Calculated properties

gas-phase dissociative ionization e⁻ + AlH2(NEtMe) → AlH2 + NEtMe⁺ (rearranged) + 2 e⁻ by ωB97M-V//ωB97X-D3(BJ) (remark: not checked against measurements) → 0 K thermochemical threshold energy 9.27 eV
tetragonal Mo$_2$B, cell and coordinates from the r²SCAN meta-GGA by r2SCAN with spin–orbit coupling + Boltzmann transport with a constant mean free path (remark: the same calculation in r2SCAN missed its lab check; the lattice has imaginary phonons at 295 K in one or more functionals) → low-field Hall coefficient R$_0$ for H ∥ a at T = 295 K -1.51 ×10⁻¹⁰ m³/C, R$_H$ (ordinary, B → 0, B ∥ c, T = 295 K, negative if electron-like) -0.491 ×10⁻¹⁰ m³/C, direction-averaged ordinary low-field Hall coefficient R$_H$ at 295 K (negative for electrons) -1.17 ×10⁻¹⁰ m³/C
bare Mo(110), MoO2Cl2 adsorbed on a full inhibitor layer of aniline (bound by aniline → C6H6N* + ½ H2; 2.6 per nm²), less one molecule per cell,, 1.54 nm² cell by r2SCAN+rVV10 → interatomic distance of the closest molecule–surface molybdenum–molybdenum pair 2.38 Å, d(O_ads–Mo_surf), shortest 2.07 Å, precursor Mo height above the top non-hydrogen atom of the undisturbed layer -0.3 Å, net Bader charge of the adsorbed molecule -2.29 e
In-Zn-O in the amorphous phase (In:Zn at. ratio 1:1), O atom (of a hydroxyl; neighbours Zn at 2.17 Å (which has 5 O), In at 2.28 Å (6 O), In at 2.30 Å (6 O); H at 0.972 Å; 0.97 Å from the defect) at interstitial H (charge -1; as a hydroxyl; nearest metals In at 2.3 Å, In at 2.7 Å, Zn at 2.8 Å, In at 2.8 Å and Zn at 3.0 Å) by LAK on r2SCAN geometries (remark: such values missed their lab check; a learned potential made the glass; it may ionize in a larger cell; metals trap two of the electrons, and in HSE06 such forms are almost never as stable as charge +1; includes a lasting rearrangement of the glass) → C_Q(¹⁷O) -6.79 MHz, EFG tensor asymmetry 0.43
amorphous In-Ga-Zn oxide (In:Ga:Zn = 1:3:6), O atom (neighbours Ga at 1.87 Å (which has 4 O), Zn at 1.98 Å (4 O), Ga at 2.21 Å (4 O), Zn at 2.21 Å (4 O), Zn at 2.49 Å (5 O); 2.88 Å from the defect) at an O vacancy (charge +1; the missing O was bonded to 1 Ga and 2 Zn; nearest metals Zn at 1.8 Å, Ga at 1.8 Å, Ga at 2.8 Å, Zn at 2.9 Å and Zn at 3.4 Å) by LAK on r2SCAN geometries (remark: not checked against measurements; a learned potential made the glass; it may ionize in a larger cell; this form is never the stable one in HSE06) → Fermi contact coupling A$_{iso}$ of ¹⁷O -66.0 MHz, principal ¹⁷O hyperfine coupling constant of smallest magnitude -59.1 MHz, principal value of A(¹⁷O) with the second-largest magnitude -59.5 MHz, ¹⁷O hyperfine tensor eigenvalue of greatest magnitude -79.4 MHz
gas-phase dissociation Si(NMe2)(OH)⁺ → Si(NMe2) + OH⁺ by ωB97M-V//ωB97X-D3(BJ) (remark: not checked against measurements) → energy of dissociation at 0 K 9.87 eV
AlN(10$\bar{1}$0) (clean surface), S atom (in SH; bonded to H, and to Al of the surface) of reacted H2S (split into SH (on Al) and H (on N)), coverage 1.08 × 10¹⁴ cm⁻² by PBEsol ΔSCF on r2SCAN+rVV10 geometries (remark: not checked against measurements; other products may be lower) → ΔE$_B$(S 2p3/2) relative to S bound to 2 H in H$_2$S(g) -3.44 eV
β-Si$_3$N$_4$, O–Si complex (ON–SiN), most stable geometry for each charge state by HSE06 hybrid DFT (remark: not checked against measurements) → acceptor ionization energy (0/−1) 3.97 eV, rate of change with pressure of E$_T$ − E$_V$ for the (0/-1) level 37 meV/GPa, linear pressure coefficient of E$_{CBM}$ − ε(0/-1) -24 meV/GPa
alpha-quartz SiO$_2$ (#154), Be incorporated on the Si sublattice (BeSi), most stable geometry for each charge state by r2SCAN meta-GGA (remark: the spin is unsure; depends on the cell's size; not checked against measurements) → defect relaxation volume for q = 0 8.9 Å³, strain derivative of the formation energy in charge state 0 under tensile biaxial strain in the (001) plane -90 meV/%, minimum ∂E$_{form}$/∂ε over orientations, uniaxial tension along [100] with lateral relaxation, charge state 0 -72 meV/%, strain derivative of the defect formation energy for uniaxial stress along [100] (tensile strain positive), charge state 0, maximum over defect orientations 10 meV/%
gaseous BN⁺, quartet, cation of: boron mononitride by r2SCAN-D4//ωB97X-D3(BJ) (remark: the doublet is spin-contaminated, so the true gap may differ much) → E$_{elec}$(S = 1/2) − E$_{elec}$(S = 3/2) 0.32 eV
C/MgO(100) (single adatom, bare surface) by rev-vdW-DF2 (remark: not checked against measurements) → adatom adsorption energy, E$_{ads}$ = E(slab+atom) − E(slab) − E(atom) -2.721 eV
a single Ru adatom on bare α-Al2O3(0001) by HSE06+D3(BJ)//r2SCAN+rVV10 (remark: the same calculation in r2SCAN+rVV10 missed its lab check on metal adatoms; functionals disagree on its spin) → adatom adsorption energy, E$_{ads}$ = E(slab+atom) − E(slab) − E(atom) -1.633 eV
InGaZnO$_4$ (#10), N–Sn complex (NO–SnGa), Ga and Zn ordered in rows, charge +1, spin 1/2, on the O site with 2 Ga and 2 Zn at a mean 2.03 Å, about C1 symmetry, nucleus: Zn with 4 O at 1.93 to 2.04 Å, 2.52 Å from the atom with the most spin by r2SCAN on HSE06 geometries (remark: the isotropic part lacks core polarization) → ⁶⁷Zn Fermi contact parameter a -21.1 MHz, Zn-67 anisotropic HFCC A$_{dip}$ (A∥ = A$_{iso}$ + 2A_dip) 2.96 MHz
otherwise hydrogen-covered silicon (001)-(2×1) surface, reaction SiH3CH3(g) → SiH2CH3* + H* (dissociative adsorption) at the two atoms of one dimer (bare Ge and bare Ge), 2.36 nm² slab cell by transition-state theory on ωB97M-V//r2SCAN+rVV10 with a CCSD(T) cluster correction (remark: r2SCAN+rVV10 missed its lab check on barriers) → log10 of the rate in s⁻¹ per unoccupied site for gas-phase reactant at 1 Torr crossing the barrier at 400 °C 0.2, log10 of the rate in s⁻¹ per unoccupied site for gas-phase reactant at 1 Torr crossing the barrier at 600 °C 0.7, log10 of the rate in s⁻¹ per unoccupied site for gas-phase reactant at 1 Torr crossing the barrier at 800 °C 1.0, log10 of the rate in s⁻¹ per unoccupied site for gas-phase reactant at 1 Torr crossing the barrier at 1000 °C 1.3, log10 k (s⁻¹) for barrier crossing from the adsorbed state, 400 °C 7.6, log10 k (s⁻¹) for barrier crossing from the adsorbed state, 600 °C 8.6
amorphous indium gallium zinc oxide with an atomic ratio of In:Ga:Zn = 1:3:2, Ga atom (bonded to 4 O; 3.38 Å from the defect) at an O vacancy (charge +2; the missing O was bonded to 1 Ga and 2 Zn; nearest metals Zn at 2.4 Å, Zn at 2.6 Å, Ga at 2.8 Å, Ga at 3.4 Å and Ga at 3.4 Å) by LAK on r2SCAN geometries (remark: such values missed their lab check; a learned potential made the glass) → NQCC C_Q for Ga-71 9.7 MHz
α-ZrSi, r²SCAN geometry, b < c < a setting by HSE06 hybrid DFT → resistivity–mean free path product for transport along a, constant-λ approximation 33.1 ×10⁻¹⁶ Ω m², (ρ₀λ)_b, constant mean free path 31.6 ×10⁻¹⁶ Ω m², product of bulk resistivity and electron mean free path for current along c, with constant mean free path 34.0 ×10⁻¹⁶ Ω m², resistivity-mean free path product ρλ in the constant-λ approximation (from the orientationally averaged conductivity) 32.9 ×10⁻¹⁶ Ω m²
the asymmetric 35.4° grain boundary (1 -4 1)/(-11 -4 5) (Σ27) in fcc Rh by RPBE (remark: not checked against measurements) → grain-boundary energy γ$_{GB}$ 1.48 J m⁻²
amorphous indium gallium zinc oxide with an atomic ratio of In:Ga:Zn = 2:1:1, O atom (of a hydroxyl; neighbours Ga at 1.95 Å (which has 4 O), Zn at 2.08 Å (4 O), Zn at 2.10 Å (5 O); H at 0.992 Å; 0.99 Å from the defect) at interstitial H (charge -1; as a hydroxyl; nearest metals Ga at 2.3 Å, Ga at 2.4 Å, Zn at 2.6 Å, Zn at 2.6 Å and Zn at 2.6 Å) by LAK on r2SCAN geometries (remark: such values missed their lab check; a learned potential made the glass; it may ionize in a larger cell; metals trap two of the electrons, and in HSE06 such forms are almost never as stable as charge +1) → C_Q(¹⁷O) -4.67 MHz, EFG tensor asymmetry 0.46
amorphous Al$_2$O$_3$ on an amorphous InGaZnO$_4$ substrate, O atom (bonded to 2 Ga at 1.88 to 1.98 Å and 1 Zn at 1.97 Å; 2.9 Å from the defect's centre; 2.6 Å into the amorphous InGaZnO4 from the interface) at a Ga vacancy with added 2 H (charge -1; 2.0 Å into the amorphous InGaZnO4 from the interface) in a stack by HSE06 ΔSCF (remark: atoms' shifts narrowly missed their lab check; one small model of the interface; includes a wider rearrangement of the stack; a lower structure may be missing) → oxygen 1s binding energy minus its average over the interior of the amorphous InGaZnO$_4$ lacking the defect -0.48 eV
V grown pseudomorphically on clean WC(0001) with W termination by DFT (PBEsol) (remark: the same calculation in r2SCAN+rVV10 missed its lab check on wetting; the program warned about an electronic state) → binding energy per atom of the first monolayer relative to free atoms (positive = bound) 5.55 eV
hydrogen-covered silicon (001)-2×1 surface containing nonrebonded SB steps, reaction SiH3(g) + H* → SiH4(g) (abstraction by a radical) at a surface Si atom at a step's edge, 4.73 nm² slab cell by HSE06-D3(BJ)//r2SCAN+rVV10 with a ωB97M-V cluster correction (remark: r2SCAN+rVV10 missed its lab check on barriers; a barrierless path may exist; the surface has already gained unpaired spins) → energy barrier measured from the adsorbed state 0.22 eV, energetic span δE, max(E$_j$ − E$_i$) with state j after state i, desorption included 0.29 eV
reaction TiI* + H* → Ti* + HI* on Al-terminated Al$_3$Ti(110) by optB88-vdW//rev-vdW-DF2 (remark: the same calculation in rev-vdW-DF2 missed its lab check; a lower minimum lies just before the saddle) → transition-state energy relative to the separately adsorbed reactants 2.22 eV
an isolated pair of neutral Ne and Ta atoms, lowest electronic state found, head-on collision, by centre-of-mass energy by scalar-relativistic r2SCAN (remark: not checked against measurements) → minimum internuclear distance at a collision energy of 1000 eV 0.509 Å, minimum internuclear distance at a collision energy of 3000 eV 0.3489 Å
NiSi2 (Fm-3m), free-standing 4.97 nm thick (111) film, 48 atomic layers, both faces Si-terminated and cut 0.78 Å above the next Ni layer by PBEsol on rescaled r2SCAN geometries (remark: not checked against measurements) → formation energy per atom relative to the parent bulk crystal at 0 K 0.040 eV/atom, surface excess energy based on nominal area at 0 K 1.23 J m⁻²
(Mg, Hf)-codoped w-Al$_{0.67}$Sc$_{0.33}$N with Mg on 2.08% and Hf on 2.08% of cation sites, unstressed, one Al$_{30}$Sc$_{16}$HfMgN$_{48}$ SQS, +P to −P along the lowest unconstrained path located, 48 f.u. switched by HSE06 on r2SCAN+rVV10 geometries → calculated VBM–CBM gap (at the transition state) 2.79 eV
single Cu atom on freestanding 1H-MoSe$_2$ monolayer with one Se vacancy in the top Se layer, adsorbed from above, 80-atom sheet supercell by HSE06+rVV10 on r2SCAN+rVV10 geometries → E$_{HOMO}$ − E$_{vac}$ (atom side) -5.24 eV, lowest unoccupied level relative to vacuum on the atom side -4.38 eV
N on Se's site in free-standing monolayer WSe2 (2H) under 2% biaxial tension by r2SCAN+rVV10 with spin–orbit coupling (remark: such values missed their lab check) → trap level E$_t$ − E$_v$ (+1/0) -0.33 eV, donor ionization energy (+1/0) 1.50 eV, defect level ε(+1/0) with respect to the vacuum level -5.50 eV, acceptor ionization energy (0/−1) 0.55 eV, trap depth E$_c$ − E$_t$ (0/−1) 0.62 eV, defect level ε(0/-1) with respect to the vacuum level -4.62 eV
SiC (#186), Na_i at the 90° Si-core Shockley partial in the basal plane, 4H polytype, Burgers vector 1/3⟨1-100⟩, line along ⟨11-20⟩, glide plane (0001), core structure: glide set, with the double-period reconstruction, one defect per 12.3 Å of line by r2SCAN meta-GGA (remark: this method missed its lab check in Si) → defect–dislocation binding energy at E$_F$ = E$_V$ + 0.48 eV, positive for attraction 1.92 eV, defect–dislocation binding energy at E$_F$ = E$_V$ + 2.4 eV, positive for attraction 1.92 eV
pristine Ru(0001), reaction [C3H7O]* + HfCp(NMe2)3 → NMe2* + [C3H7O]Hf(C5H5)(NMe2)2 (HfCp(NMe2)3 = (cyclopentadienyl)tris(dimethylamido)hafnium) at a full inhibitor layer of isopropanol (bound by iPrOH → C3H7O* + ½ H2; 3.8 per nm²), lateral cell area: 1.57 nm² by r2SCAN+rVV10 (remark: an unconfirmed saddle) → d(Hf–O) of the reacting pair at the TS 1.96 Å, d(Hf–N) of the reacting pair at the TS 2.62 Å, d(N–Ru) of the reacting pair at the TS 3.39 Å
gas-phase reaction Te(SiMe3)2 + NH3 → Te(SiMe3)(NH2) + SiHMe3 by transition-state theory on CCSD(T)//PBE0-D3(BJ) (remark: not checked against measurements; the barrier from the reactants' complex may be much higher) → base-10 logarithm of the per-molecule reaction rate in s⁻¹ at 200 °C and p(co-reactant) = 100 Pa -31.7, base-10 logarithm of the per-molecule reaction rate in s⁻¹ at 300 °C and p(co-reactant) = 100 Pa -25.6, base-10 logarithm of the per-molecule reaction rate in s⁻¹ at 400 °C and p(co-reactant) = 100 Pa -21.3
Ga-Zn-O in the amorphous phase (Ga:Zn at. ratio 1:5), Ga atom (with a share of the trapped electrons; neighbours O at 1.84, 1.86 and 1.91 Å; nearest metal Ga at 2.59 Å; 1.44 Å from the defect) at an O vacancy (charge 0; the missing O was bonded to 2 Ga and 1 Zn; nearest metals Ga at 1.4 Å, Ga at 1.6 Å, Zn at 1.7 Å, Zn at 3.3 Å and Zn at 3.4 Å) by r2SCAN meta-GGA (remark: not checked against measurements; a learned potential made the glass; with the core hole its sign may differ) → Ga 1s binding energy shift in the initial-state approximation, relative to the Ga mean in the pristine film 0.51 eV, defect-induced initial-state shift in the Ga 1s binding energy of the same atom 0.51 eV
Al (#225), free-standing (111) nanofilm (thickness 1.84 nm), 8-atomic-layer film with current flowing along [1$\bar{2}$1] at 300 K by RPBE on rescaled r2SCAN geometries (remark: not checked against measurements) → width-normalised ballistic conductance for a chemical potential shift of -0.2 eV 29.7 G₀/nm, width-normalised ballistic conductance for a chemical potential shift of -0.1 eV 30.1 G₀/nm, width-normalised ballistic conductance for a chemical potential shift of +0.1 eV 29.5 G₀/nm, width-normalised ballistic conductance for a chemical potential shift of +0.2 eV 29.3 G₀/nm